Crystal, Space group, Method, Modulus of rigidity [GPa], Young's modulus [GPa], Poisson's ratio, Density [g/cc], Bulk modulus [GPa], Universal anisotropic index
Y₂As₄O₉, P1̄, DFT (r2SCAN), 29.3, 71.2, 0.22, 4.65, 34.8, 1.9
GaCu₄La, F4̄3m, DFT (r2SCAN), 32.3, 87.8, 0.36, 8.13, 104, 0.38